First-principles data

K₂SiAs₂ (Ibam, #72), neutral Ne in an interstitial position (Neᵢ), 30 atoms per supercell, pure elements as reference; r²SCAN+D3(BJ) (remark: doubtful: it includes the strain energy of another functional's geometry); defect formation enthalpy ΔH_f: 0.42 eV
Sc₂Hf₅ZrN₈ (I4/mmm, #139); PET-OMat-S (machine-learned potential); transverse sound velocity v_t of the polycrystalline aggregate: 3.841 km s⁻¹; θ_D from the mean sound velocity: 558.9 K
VNi(110) (P4/nmm, #129), thickness t = 10.4 Å; MVS; near-Fermi-level density of states (DOS, window half-width ≈ 0.2 eV): 0.964 states/eV per atom
CuTa₂O₆ (copper(II) tantalate) (Imm2, #44); SevenNet-l3i5+D3(BJ) (machine-learned potential) (remark: without LO-TO splitting); highest phonon wavenumber at q = 0 (without LO–TO splitting): 905 cm-1